DFT results

gas-phase reaction WO2Cl2 + H2O → WO2Cl(OH) + HCl
functional: CCSD(T)//PBE0-D3(BJ)
remark: not checked against measurements
reaction enthalpy at 298 K: 16.5 kJ/mol

an isolated pair of neutral C and I atoms, lowest electronic state found, relative to the separate atoms
functional: scalar-relativistic Hartree-Fock
remark: not checked against measurements; the basis may hold a barely bound electron too tightly
interaction energy (0.15 Å apart): 10415.8 eV

surface-bound SiBrI₂ on silicon-terminated NbSi₂(101̄2)
functional: rev-vdW-DF2
remark: this method missed its lab check
formation energy (against HBr(g), SiH4(g), HI(g) and H2(g)): -3.59 eV

amorphous InGaZnO4, O atom (neighbours Ga at 1.87 Å (which has 4 O), Zn at 1.90 Å (3 O), Zn at 1.99 Å (4 O), In at 2.36 Å (5 O); 2.94 Å from the defect) at an O vacancy (charge +2; the missing O was bonded to 1 Ga and 2 Zn; nearest metals Zn at 2.6 Å, Zn at 2.8 Å, Zn at 2.9 Å, Ga at 2.9 Å and Ga at 3.5 Å), 1 eV broadening, energy scale calibrated to ZnO's measured peak
functional: LAK with a full core hole on r²SCAN geometries
remark: such values missed their lab check; a learned potential made the glass
onset of the O K-edge absorption (where the cross-section reaches 0.25 Mb): 532.29 eV
centroid of the O K-edge absorption (over 528 to 548 eV): 538.56 eV
peak energy of the O K-edge absorption (1st of 3 peaks): 534.0 eV
peak energy of the O K-edge absorption (2nd of 3 peaks): 539.2 eV
peak energy of the O K-edge absorption (3rd of 3 peaks): 541.3 eV

amorphous In-Zn oxide (In:Zn = 1:1), O atom (bonded to 3 In and 1 Zn; 3.42 Å from the defect) at an O vacancy holding one H (charge -1; as H on metal; the missing O was bonded to 3 In and 1 Zn; nearest metals In at 1.7 Å, In at 2.3 Å, In at 2.5 Å, In at 2.5 Å and Zn at 3.5 Å)
functional: LAK on r²SCAN geometries
remark: such values missed their lab check; a learned potential made the glass; it may ionize in a larger cell; metals trap two of the electrons, and in HSE06 such forms are almost never as stable as charge +1
quadrupole coupling C_Q of ¹⁷O: -1.38 MHz

amorphous In-Ga-O with In:Ga = 1:1, In atom (bonded to 4 O; 3.15 Å from the defect) at interstitial H (charge +1; as a hydroxyl; nearest metals Ga at 2.4 Å, Ga at 2.5 Å, In at 2.5 Å, In at 2.6 Å and Ga at 3.1 Å)
functional: r²SCAN
remark: not checked against measurements; a learned potential made the glass; without the cell's charged background, about 0.2 eV higher per unit of positive charge; with the core hole its sign may differ
initial-state In 1s binding-energy shift (relative to its element's mean in the defect-free film): 0.30 eV
initial-state In 1s binding-energy shift (relative to the same atom without the defect): 0.08 eV

surface reaction CCHCHCHC* + O* ⟶ CCHCHCC* + OH* on the Rh(211) slab
functional: rev-vdW-DF2
remark: this method missed its lab check
activation barrier from the separately adsorbed reactants: 1.58 eV

H adsorbed on clean Al(111), coverage 7.3 nm⁻², removal of one surface atom as AlH(g), 0.83 nm² slab cell
functional: r²SCAN+rVV10
remark: not checked against measurements; a rebuilt layer, which a real surface needn't reach; an upper bound
removal energy (at the easiest site found, with any ligands taken from the surface): 3.69 eV

V(O)H → VO + H (gas phase)
functional: ωB97M-V//ωB97X-D3(BJ)
remark: not checked against measurements
bond dissociation energy at 0 K: 2.60 eV

bare monoclinic HfO2(001), etch step CH2F2(g) → CH2F (on 1 Hf and 1 O) + F (on 2 Hf) (CH2F2 breaking its C-F bond), 1.06 nm² cell
functional: r²SCAN+rVV10
remark: not checked against measurements; the surface is metastable, as it has a lower form
activation barrier (from the adsorbed state): 1.04 eV
transition-state energy (relative to the separated reactants): 0.21 eV
reverse barrier: 3.73 eV

H-terminated Si₀.₇₅Ge₀.₂₅(001)-(2×1) at the in-plane lattice parameter of Si (−1.0% strain), reaction SiCl2(g) + H* → SiHCl2* (insertion in a surface bond) at a surface Si atom, in-plane supercell area 2.36 nm²
functional: transition-state theory on r²SCAN+rVV10
remark: not checked against measurements; one random arrangement of the alloy
log10 of the rate of crossing the barrier in s⁻¹ (from the gas at 1 Torr, per free site, 400 °C): 1.3
log10 of the rate of crossing the barrier in s⁻¹ (from the gas at 1 Torr, per free site, 600 °C): 1.4
log10 of the rate of crossing the barrier in s⁻¹ (from the gas at 1 Torr, per free site, 800 °C): 1.5
log10 of the rate of crossing the barrier in s⁻¹ (from the gas at 1 Torr, per free site, 1000 °C): 1.6
log10 of the rate constant of crossing the barrier in s⁻¹ (from the adsorbed state, 400 °C): 8.1
log10 of the rate constant of crossing the barrier in s⁻¹ (from the adsorbed state, 600 °C): 9.0

hydrogen-terminated silicon (110) with one Si-H bond per top-layer atom, etch step F2(g) → F (on the site's neighbour H) + F (on the site's own Si), with the surface's Si-H parted, which frees HF (the first reaction of F2 near the Si-Si back bond of (*Si)(*SiH)2SiH), A_cell = 1.25 nm²
functional: r²SCAN+rVV10
zero-point correction to the reaction energy (from the separated reactants to the product): 0.07 eV